{"formula": "NaCl-type CdSe", "case": "-1% (001) biaxial strain", "xc": "HSE06", "remark": "doubtful", "calculated band gap [eV]": 0.47, "observed": "unstrained CdSe (wurtzite, P63mc): band gap 1.75 eV (298 K)"}
{"formula": "Al5P3Bi2", "sg": "R3m", "xc": "AM05", "density of states within about 0.2 eV of the Fermi level [states/eV per atom]": 0.092}
{"formula": "alpha-As2Te3", "sg": "No. 12", "case": "+1% (001) biaxial strain", "xc": "r2SCAN+D3(BJ)", "calculated smallest direct gap [eV]": 0.622, "observed": "unstrained As2Te3 (monoclinic, C2/m): band gap 1.0 eV (0 K)"}
{"formula": "TaW2N3", "sg": "No. 155", "xc": "PET-OMAD-S (machine-learned potential)", "shear modulus (Hill average) [GPa]": 157.0, "Young's modulus (Hill average) [GPa]": 409.7, "elastic constant C11 [GPa]": 555.6, "elastic constant C12 [GPa]": 205.5, "elastic constant C13 [GPa]": 255.4, "elastic constant C33 [GPa]": 622.2}
{"formula": "AlBN2", "sg": "Pm", "case": "at 10 GPa", "xc": "HSE03", "calculated band gap [eV]": 4.17}
{"formula": "Hf2SnSTe5", "sg": "No. 8", "xc": "PBEsol", "remark": "doubtful: it includes the strain energy of another functional's geometry", "energy of formation [eV per atom]": -0.61}
{"formula": "Ca2LaRuO6", "sg": "No. 2", "xc": "PBEsol", "remark": "not the ground state", "energy of formation [eV per atom]": -2.41}
{"formula": "chalcopyrite CdSiP2", "case": "under uniaxial strain of +3.6% in the [110] direction, other dimensions fixed", "xc": "HSE06", "calculated smallest direct gap [eV]": 1.921, "observed": "unstrained CdSiP2 (I-42d): smallest direct gap 2.71 eV (300 K, reflectance spectra)"}
{"formula": "V2Cr3", "sg": "I4/mmm", "xc": "r²SCAN", "volume [Å³ per atom]": 12.0}
{"formula": "TiNiRu5", "sg": "No. 123", "xc": "WC", "remark": "doubtful: it includes the strain energy of another functional's geometry", "energy of formation [eV per atom]": 0.25}
{"formula": "In3GaO6", "sg": "No. 146", "xc": "rSCAN", "calculated band gap [eV]": 2.04}
{"formula": "In4GaAsSb4", "sg": "No. 160", "xc": "PET-OMat-S (machine-learned potential)", "lowest optical phonon at the zone centre (negative if imaginary) [cm⁻¹]": 21.47}